Simulation summary

Formula; Space group; Case; Theory; Density of states within about 0.4 eV of the Fermi energy [states/eV per atom]
Ca2ZrPt3Ge4; P-4m2; As substituting for Ge (site 2 of 3), 12.5% As; LDA; 0.427